* cubic MgRhCu2 in F-43m: r²SCAN absorption of a small sphere in water (400 to 700 nm) 20 μm²/μm³, absorption of a small sphere in water (700 to 1350 nm) 5.1 μm²/μm³
* Nb3Cu4Si4 in Immm: r²SCAN field gradient Vzz (Cu) -2.04 ×10²¹ V/m², field gradient's asymmetry (Cu) 0.07, quadrupole coupling size (Cu) 10.9 MHz, highest NQR line (Cu) 5.44 MHz